DFT-r2SCAN predicts that Cr6InSi in Pm-3 (+2% biaxial strain in the (001) plane) has an average DOS within approximately ±0.2 eV of the Fermi level of 0.672 states/eV per atom and a mean in-plane stress σ_∥ (positive = tensile) of 6.339 GPa. DFT-PBEsol predicts that L10 AuCu in P4/mmm, No. 123 (-4.5% (100) biaxial strain, out-of-plane dimension fixed) has an average DOS within approximately ±0.2 eV of the Fermi level of 0.265 states/eV per atom, a mean Fermi velocity ⟨v_F⟩ of 11.51 10⁵ m/s, an E(ε) − E(0) of 82.91 meV per atom and a mean in-plane stress σ_∥ (positive = tensile) of -21.74 GPa. r2SCAN+D3(BJ) gives Nb2MoWSe8 in Pm, No. 6 (+2% (001) biaxial strain, out-of-plane dimension fixed) a calculated VBM–CBM gap of 0.0 eV. DFT-r2SCAN gives SrCoCuGe2 in I-4m2, No. 119 (at the lattice parameters of SrPdCuGe2) a magnetic moment per atom of 0.3 μB per atom. HSE06+D3 gives CSe2 in P42/mnm, No. 136 a lowest ω_opt(Γ) (< 0 if imaginary) of 19.31 cm^-1. r2SCAN+SOC gives MoMnGaC in P-3m1, No. 164 a magnetic moment per atom of 0.6 μB per atom. OFR2 gives BaSrSi4 in P2/m, No. 10 an average DOS within approximately ±0.2 eV of the Fermi level of 0.210 states/eV per atom. vdW-DF gives NbSeS in Pm, No. 6 a calculated VBM–CBM gap of 0.0 eV. r2SCAN+D3(BJ) predicts that AsS2 in P-3m1, No. 164 has a V/N of 20 A^3/atom. MACE-MPA-0 (machine-learned potential) predicts that Ta3Au2 in I4/mmm, No. 139 has an isotropic shear modulus μ (Hill approximation) of 62.36 GPa, an E_VRH of 169.3 GPa, an elastic modulus C11 of 248.9 GPa, an elastic modulus C12 of 192.8 GPa, an elastic modulus C13 of 159.8 GPa and an elastic modulus C33 of 261.8 GPa. DFT-r2SCAN gives ZnV2Se4 in C2/m, No. 12 (under biaxial strain of +1% in the (001) plane) an a of 13.84 angstrom, a length of lattice vector b of 3.486 angstrom, a cell parameter along the c axis of 6.105 angstrom, a theoretical density of 6.097 g/cm^3, an average nearest-neighbor distance ⟨d_NN⟩ of 2.505 angstrom and a minimum distance from Se to its nearest neighbors of 2.454 angstrom. evGW0@r2SCAN gives BiS2 in C2/m, No. 12 (ε_[001] = -0.8%, uniaxial) a calculated minimum direct energy gap of 1.771 eV.